First-principles data

r2SCAN meta-GGA gives O at the Σ17 (530)/[001] STGB of body-centered cubic W (optimal segregation site, A = 0.88 nm² per solute atom) a shortest O-W distance from the solute of 2.04 Å, an O solute charge from Bader analysis of -1.27 e and an atomic volume of the O solute (Voronoi) of 12.4 Å^3.